## SbI3Br2Cl6 (P-1), at 3 GPa
r2SCAN+D3(BJ) results
cell volume per atom: 27.8 A^3/atom

## Be2Ge2P3Bi (C2)
PET-OMat-S (machine-learned potential) results
enthalpy of formation: -0.09 eV atom⁻¹